HSE06 gives a neutral V_{Sr} center in SrCu2Se2 (P-3m1, trigonal) (supercell size: 45 atoms) a calculated maximum gap around the Fermi energy of 1.676 eV and a calculated energy separation between the highest filled and lowest empty states of 0.000 eV.
PET-OMat-S (machine-learned potential) predicts that a W_{Pt} center in pyrite-type PtN2 (1 of 8 replaced) has a substitution energy of 0.93 eV.
HSE06 predicts that a Ca_{Sn} center in Cu3Sn (P63/mmc, hexagonal) (1 of 6 replaced) (remark: doubtful: it includes the strain energy of another functional's geometry) has a substitution energy of 0.45 eV.
PBEsol predicts that an Ag_{Pd} center (next to 2 Mn, 2 Ni and 8 Pd) in MnPd6Ni (P4/mmm, tetragonal) (1 of 24 replaced) has a substitution energy of 0.27 eV.
HSE06 gives In7As4Sb3 (R3) a formation enthalpy of -0.29 eV atom⁻¹.
r²SCAN predicts that the (10-11) surface of Pt4Ag (R-3m, rhombohedral) (film thickness 9.5 Å) has a mean density of states in a window of roughly ±0.2 eV centred on E_F of 1.264 states/eV per atom.
PBEsol gives Zr4CoPt (I422, tetragonal) a bulk modulus B_0 of 141 GPa.
HSEsol predicts that CrFe3Sb4 (P-3m1, trigonal) has a net spin moment of 1.41 μ_B/atom.
PET-OMat-S (machine-learned potential) predicts that the (001) surface of V2Al3 (P4132, cubic) (film thickness 10.0 Å) has a specific surface energy of 1.74 J/m².
r²SCAN gives a Pb_{Sn} center (site 1 of 2) in Cd3Sn4HgTe8 (C2/m, monoclinic) (1 of 8 replaced) a substitution energy of -0.38 eV.
HSE06 gives a Ni_{Si} center (site 8 of 8) in Hf3W2Ti3Si8 (Pm, monoclinic) (1 of 16 replaced) (remark: doubtful: this method may have relaxed the cell to another structure than the given one) a substitution energy of -0.26 eV.
HSE06 predicts that an Ag_{Ta} center in L12 TaRh3 (1 of 8 replaced) has a mean density of states in a window of roughly ±0.4 eV centred on E_F of 0.438 states/eV per atom.
r²SCAN gives the (001) surface of WCr2 (I4/mmm) (13.2 Å film) (remark: doubtful) a mean density of states in a window of roughly ±0.2 eV centred on E_F of 0.556 states/eV per atom, a spin polarisation of the electronic states near the Fermi level of 29.19 % and a maximum spin magnetic moment on a single atom of 2.846 Bohr magnetons.
HSE03 gives an In_{Sn} center in PtAu2Sn3 (R-3c, rhombohedral) (1 of 12 replaced) a mean density of states in a window of roughly ±0.4 eV centred on E_F of 0.320 states/eV per atom.
PET-MAD-S 1.6 (machine-learned potential) predicts that a Br_{Te} center in Hf5Te4 (I4/m, tetragonal) (1 of 12 replaced) has a substitution energy of 0.83 eV.
HSE06 gives the (101) surface of Ca5PdAg4 (P4/mmm, tetragonal) (film thickness 10.6 Å) a calculated E_gap of 0.00 eV.